DFT results

At the DD-r²SCAN level, a Se-on-N substitution (Se(N)) in beta-Si3N4 (at the N site with 3 Si neighbors (average distance 1.74 Å), spin moment 0 μB in the -1 charge state and 1 μB in the -2 charge state, with the -1 charge state in a metastable structure) (remark: it has rearranged away from the named sites; one charge is never the lowest (negative U); from an extrapolated curve; such barriers missed their lab check, and real ones can be far lower) shows a height of the crossing point above the initial-state minimum in the configuration coordinate diagram, electron capture at q = -1 of 0.17 eV.

At the HSE06 ΔSCF on r²SCAN geometries level, an O atom (of a hydroxyl; neighbours Zn at 1.97 Å (which has 5 O), In at 2.14 Å (6 O); H at 0.978 Å; 0.98 Å from the defect) at interstitial H (charge -1; as a hydroxyl; nearest metals Zn at 2.5 Å, In at 2.7 Å, In at 2.9 Å, Zn at 3.0 Å and In at 3.4 Å) in amorphous InGaZnO4 of low density (5.24 g/cm³) (remark: a learned potential made the glass; the structure isn't a minimum in HSE06; it may ionize in a larger cell; metals trap two of the electrons, and in HSE06 such forms are almost never as stable as charge +1; without the cell's charged background, about 0.2 eV higher per unit of positive charge) shows an O 1s chemical shift in binding energy, referenced to the average of all O sites in the defect-free film of 0.00 eV.

According to r²SCAN ΔSCF, a N–Sn defect pair (N(Si)–Sn(Si)) in Si-I (charge +1, atom: Sn with 1 N at 2.41 Å and 3 Si at 2.57 Å, part of the defect) (remark: such values missed their lab check, which had only other elements; one k-point can split like atoms by about 0.3 eV; less sure, as charge may have moved towards the hole) has a Sn 3d XPS chemical shift vs. Sn on the Si site (q = 0) of 1.10 eV and a final-state contribution to the Sn 3d core-level shift relative to Sn on the Si site in charge state 0 of 0.03 eV.

At the RPBE level, fcc Cu symmetric tilt Σ5 (210)/[001] GB with O solute (solute coverage of one atom per 0.86 nm²) (remark: the same calculation in r2SCAN missed its lab check) shows a solute binding energy at the most stable site relative to an interstitial site in bulk Cu, negative if bound of -0.99 eV.

At the rev-vdW-DF2 level, atomic N adsorbed on Mo(111) (remark: this method missed its lab check) shows a reaction energy of formation from gaseous NH3 and gaseous H2 of -0.74 eV.

At the r2SCAN meta-GGA level, Ru migration by the vacancy mechanism in MoC (P-6m2) (on C's site, paired with a vacancy of C) (remark: not checked against measurements; an upper bound; activation energies built on it missed their lab check) shows a barrier to migration parallel to the (001) plane of 3.16 eV, an upper bound on the barrier to 3D long-range migration, E_m of 4.51 eV and a peak energy of the highest impurity–vacancy exchange step, measured from the most strongly bound impurity–vacancy pair of 1.03 eV.

At the r²SCAN+rVV10 level, a free-standing (100) slab of antipolar orthorhombic (Pbca) HfO2 with 6 cation layers (-1.5% biaxially strained bare slab, indexed to a 10.0 × 5.2 × 5.0 Å cell) (remark: not checked against measurements) shows an effective coordination number (ECoN) of cation layer 1 from the higher-vacuum-level surface of 5.1, an effective coordination number (ECoN) of cation layer 2 from the higher-vacuum-level surface of 6.0, an effective coordination number (ECoN) of cation layer 3 from the higher-vacuum-level surface of 6.9, an effective coordination number (ECoN) of cation layer 4 from the higher-vacuum-level surface of 6.9, an effective coordination number (ECoN) of cation layer 5 from the higher-vacuum-level surface of 6.9 and an effective coordination number (ECoN) of cation layer 6 from the higher-vacuum-level surface of 5.5.

According to scalar-relativistic PBE0, a single gas-phase pair of neutral S and Cr atoms (lowest-energy state found, zero impact parameter, as a function of c.m. collision energy) (remark: not checked against measurements) has a r_min(E = 1000 eV) of 0.463 angstrom and a r_min(E = 3000 eV) of 0.3049 angstrom.